Simulation summary

Formula; System; Functional; Remark; Fermi contact term for ⁶⁹Ga [MHz]; ⁶⁹Ga anisotropic hyperfine parameter b (A∥ = a + 2b) [MHz]
hexagonal GaN; Be_Ga–Mn_Ga complex, charge -1, spin 2, about Cs symmetry, nucleus: Ga with 4 N at 1.93 to 1.97 Å, 3.13 Å from the atom with the most spin, mean of 2 alike; r2SCAN on HSE06 geometries; "the isotropic part lacks core polarization; in a test radical the isotropic part was over 25% off the all-electron value"; 18.8; 1.06